amorphous SiO2 surface with an OH density of 4.1 nm⁻², reaction [C2H3O2]* + Ru(tmm)(CO)3 → [C2H3O2]Ru(tmm)(CO)2* + CO (Ru(tmm)(CO)3 = tricarbonyl(trimethylenemethane)ruthenium) at a full inhibitor layer of acetic acid (bound by AcOH + OH* → C2H3O2* + H2O; 3.4 per nm²), less one molecule per cell,, slab cell with a surface area of 1.45 nm²
functional: r2SCAN+rVV10
remark: an unconfirmed saddle; one patch of a glass that a learned potential made; the slab has a lower form
Ru–O distance between the reacting atoms in the transition state: 2.58 Å
Ru–C distance between the reacting atoms in the transition state: 2.75 Å